Calculated properties

rev-vdW-DF2 predicts that the (111) surface of Ir2P (Fm-3m) (9.7 Å film) has an electron work function of 5.28 eV.

LDA predicts that a (100) film of NiGe (about 8 Å thick, with Si for the outermost Ge) has an electron work function of 5.01 eV.

LDA predicts that the CsCl-type MnV(110) surface (4.0 Å film) (remark: doubtful) has an electron work function of 4.83 eV.

PBEsol gives the In2MgSb(010) surface (No. 8) (4.1 Å film) an electron work function of 4.34 eV.

PBEsol predicts that the NiFeYSi2(100) surface (No. 119) (7.7 Å film) (remark: doubtful) has an electron work function of 4.26 eV.

PBE gives the InScNBi(11-20) surface (No. 156) (3.6 Å film) (remark: doubtful: the cells may differ in a second way, such as a distortion that only some of them made, so their differences needn't come from the stated change) an electron work function of 3.79 eV.

vdW-DF gives the (100) surface of RuNiGeSi (P21) (14.0 Å film) an electron work function of 4.20 eV.

PBE predicts that a (11-20)-oriented film of CuPt (about 10 Å thick ({110} on the underlying cubic axes), with Ni for the outermost Cu) has an electron work function of 4.88 eV.

PBEsol predicts that the WGeSi(110) surface (No. 107) (6.9 Å film) has an electron work function of 4.43 eV.

revPBE+D3(BJ) gives a sheet of vulcanite (CuTe) (Pmmn) (1 layer) an electron work function of 4.30 eV.

PBE predicts that the L10 PtPd(101) surface (6.7 Å film) has an electron work function of 5.48 eV.

PW91 gives the ordered W0.75Mo0.25Si2(010) surface (No. 65) (3.9 Å film) an electron work function of 4.55 eV.

PBE predicts that the Al2Ti(100) surface (No. 65) (3.9 Å film) has an electron work function of 4.16 eV.

LDA gives the ordered Ta0.5Nb0.5As0.5P0.5(010) surface (No. 44) (6.8 Å film) an electron work function of 4.94 eV.

r2SCAN gives the Bi2LaLi(100) surface (No. 129) (9.1 Å film) an electron work function of 3.73 eV.

PBEsol predicts that the NiCoSi2(110) surface (No. 123) (9.8 Å film) has an electron work function of 4.84 eV.

PBE predicts that the ordered CoGe0.5Si0.5(100) surface (No. 4) (9.1 Å film) has an electron work function of 4.50 eV.

PBE predicts that the AgAuNb2Sc2(010) surface (No. 8) (4.5 Å film) has an electron work function of 3.60 eV.

AM05 gives a neutral indium vacancy (VIn) in a sheet of InTe (36-atom cell) an electron work function of 5.17 eV.

PBE predicts that the ZrHf3CN(010) surface (No. 38) (11.3 Å film) has an electron work function of 2.76 eV.

r2SCAN+rVV10 gives the (110) surface of PtNi3Al4 (P4/mmm) (6.1 Å film) an electron work function of 4.94 eV.

PBE gives the MoWN(110) surface (No. 109) (6.0 Å film) an electron work function of 4.17 eV.

rev-vdW-DF2 predicts that a (100) film of TaWGe2Si2 (about 8 Å thick (on the ordered crystal's own axes)) has an electron work function of 4.51 eV.

LDA predicts that the ordered W0.5Mo0.5Ge0.5Si1.5(010) surface (No. 38) (9.1 Å film) has an electron work function of 4.56 eV.

PBE+rVV10L predicts that a (010)-oriented film of AgCa2Si (about 8 Å thick (on the ordered crystal's own axes), with Cd for the outermost Ag) has an electron work function of 3.01 eV.

RPBE gives the NiPt3Fe2(001) surface (No. 10) (6.6 Å film) an electron work function of 4.94 eV.

r2SCAN+rVV10 gives the (110) surface of EuB6 (Pm-3m) (5.8 Å film) an electron work function of 5.09 eV. When EuB6 (Pm-3m) is measured, the work function is 4.9 eV (thermionic emission).

PBEsol predicts that the Al6CuRu2(100) surface (No. 12) (8.4 Å film) has an electron work function of 3.89 eV.

PBE+D3(BJ) predicts that a two-dimensional (2D) nanosheet of ordered Zr0.5Ti0.5Te2 (No. 10) (1 layer) has an electron work function of 4.84 eV.

PBE gives a (010) film of IrPt (about 8 Å thick, with Ag for the outermost Ir) an electron work function of 4.86 eV.

PBEsol predicts that the MoTiN2(10-10) surface (No. 164) (7.4 Å film) has an electron work function of 4.32 eV.

HSE06 gives the PdP2(001) surface (No. 15) (5.0 Å film) an electron work function of 5.31 eV.